Calculated properties

formula & space group & system & functional & result \\
\hline
NbV$_3$Se$_{10}$ & P1, No. 1 & - & DFT (r2SCAN) & density of electronic states g(E) within roughly 0.4 eV on either side of the Fermi level 0.571 states/eV per atom; mixing energy relative to Nb$_2$Se$_5$ and V$_2$Se$_5$ in the C2/c structure 130.0 meV per atom \\
Sr$_2$AlNbO$_6$ & I4/m, No. 87 & +2.4% uniaxial strain along [110] & DFT-PBEsol & unit-cell parameter c 7.722 Å; mass density 5.486 g/cc; average nearest-neighbor distance 2.075 Å; distance from aluminum to the closest atom in its first coordination shell 1.891 Å; d$_{max}$ from Al to its first coordination shell 1.972 Å; average transverse strain -0.590 % \\
SrMgAu$_2$Sn$_2$ & P-3m1, No. 164 & - & optPBE-vdW & average volume per atom 24.8 Å^3/atom \\
W$_2$Al & I4/mcm, No. 140 & - & MS-PBEl & density of electronic states g(E) within roughly 0.4 eV on either side of the Fermi level 0.669 states/eV per atom \\
Hg$_2$ZnSeTe$_2$ & I-4m2, No. 119 & - & DFT (r2SCAN) & formation enthalpy -0.32 eV/atom \\
RbK2Br3 & P-3m1 & in the RbK2I3 lattice & GW (G0W0@HSE06) & calculated VBM–CBM gap 7.08 eV \\
MgZrN$_2$ & R-3m, No. 166 & -1% biaxial strain in the (0001) plane & PBEsol0 & calculated VBM–CBM gap 2.58 eV \\
NbMnIrNi & Pmmm & - & DFT (r2SCAN) & density of electronic states g(E) within roughly 0.2 eV on either side of the Fermi level 0.576 states/eV per atom; mean Fermi velocity ⟨v$_F$⟩ 3.892 10⁵ m/s; spin polarization ratio near the Fermi energy -72.37 %; largest single-site spin moment (m$_{max}$) 3.280 μB \\